First-principles data

Calculations on calcium carbide-III [C2/m, #12] with r2SCAN yield an electron polaron coupling constant α of 1.98, an electron polaron binding energy E_p of 102 meV, an electron-polaron mass m_pol of 0.79 mₑ, a Fröhlich polaron coupling constant for holes of 5.02, a stabilisation energy of the hole polaron of 273 meV and an effective longitudinal optical phonon frequency of 50 meV. With r2SCAN, we obtain for Hf₃Pd₄Bi₄ [I4̄2m, #121] (remark: signs depend on the cell's orientation) a piezoelectric strain coefficient d14 of 2.3 pC/N and a piezoelectric strain coefficient d36 of 1.9 pC/N. Calculations on TiSn₃O₈ [Immm, #71] with r2SCAN yield a mean α_L (1000 K) of 6.2 ppm/K and a mean α_L (1300 K) of 6.3 ppm/K. Calculations on Cu₂ZnSiSe₃S [Cm, #8] with r2SCAN yield a pressure derivative of the highest mode frequency of 7.6 cm-1/GPa, a Grüneisen parameter of the highest-frequency mode of 1.26, a lowest mode Grüneisen constant from 50 cm-1 upwards of -0.9 and a volumetric elastic modulus of 76 GPa.